First-principles data

Task: estimate the HSE06 ΔSCF on r2SCAN geometries result for a Zn atom (neighbours O at 1.93, 1.95, 1.98 and 2.00 Å; nearest metal Ga at 2.72 Å) in amorphous InGaZnO4 of low density (5.53 g/cm³) (defect-free, quenched sample 7) (remark: not checked against measurements; a learned potential made the glass).
Answer: Zn 2p binding energy relative to the average for zinc in the defect-free film 0.04 eV